Calculated properties

Crystal, Space group, Case, Theory, Remark, Result
Hf7TaC6N2, "Cm, no. 8", "neutral hafnium vacancy (site 6 of 7), supercell size: 48 atoms", hybrid DFT (HSE06), -, density of states within about 0.4 eV of the Fermi level 0.138 states/eV per atom
YFeC, P42/mmc, -, DFT (LDA), -, density of states within about 0.4 eV of the Fermi level 0.800 states/eV per atom; spin polarisation near the Fermi level -41.38 %; largest spin moment on one atom 1.453 μB
RuRh3Al4, "Pmmm, no. 47", "neutral aluminum vacancy (next to 6 Al, 6 Rh and 2 Ru), supercell size: 32 atoms", DFT-PBEsol, -, density of states within about 0.4 eV of the Fermi level 0.400 states/eV per atom
Ta3Sn, Pm-3n, "In substituting for Ta, 1 in 24", rev-vdW-DF2, -, density of states within about 0.4 eV of the Fermi level 0.800 states/eV per atom
Nb3B2, "P4/mbm, no. 127", -, rev-vdW-DF2, -, density of states within about 0.4 eV of the Fermi level 0.320 states/eV per atom
Sc7CBr12, "R3, no. 146", "bromine-site iodine (site 3 of 4), substituted fraction x = 1/24", HSE12s, "doubtful: the cells may differ in a second way, such as a distortion that only some of them made, so their differences needn't come from the stated change", density of states within about 0.4 eV of the Fermi level 0.277 states/eV per atom
HfNb2TiO8, "Pm, no. 6", -, DFT-PBEsol, -, density of states within about 0.4 eV of the Fermi level 0.237 states/eV per atom
Ca2Pt3PdSi4, "C222, no. 21", "neutral native silicon interstitial, supercell size: 30 atoms", r2SCAN+SOC, -, density of states within about 0.4 eV of the Fermi level 0.348 states/eV per atom
Sr8Cu7Pd, P-6m2, far pair, BEEF-vdW, -, density of states within about 0.4 eV of the Fermi level 0.597 states/eV per atom
CaPdIn5, "P4/mmm, no. 123", "neutral interstitial nitrogen atom, supercell size: 28 atoms", vdW-DF2, -, density of states within about 0.4 eV of the Fermi level 0.389 states/eV per atom
TaWRu6, "P4/mmm, no. 123", "neutral antisite tantalum on the tungsten sublattice, supercell size: 32 atoms", OFR2, -, density of states within about 0.4 eV of the Fermi level 1.044 states/eV per atom
Co2PdNi, "P-6m2, no. 187", "neutral antisite nickel on the palladium sublattice, supercell size: 36 atoms", DFT-PBEsol, -, density of states within about 0.4 eV of the Fermi level 1.152 states/eV per atom; spin polarisation near the Fermi level -67.82 %; net spin moment of the cell 40.69 μB; largest spin moment on one atom 1.813 μB
Ti3NTe, "Cmcm, no. 63", "neutral interstitial hydrogen atom, supercell size: 30 atoms", hybrid DFT (HSE06), -, density of states within about 0.4 eV of the Fermi level 0.498 states/eV per atom
PdCuIn4, "I422, no. 97", "palladium-site gold, x_Au = 25%", hybrid DFT (HSE06), -, density of states within about 0.4 eV of the Fermi level 0.337 states/eV per atom
AlB2-type YB2, -, -, r2SCAN+SOC, -, density of states within about 0.4 eV of the Fermi level 0.298 states/eV per atom
Ag5Cu2Al7, "P-6m2, no. 187", -, DFT (LDA), -, density of states within about 0.4 eV of the Fermi level 0.275 states/eV per atom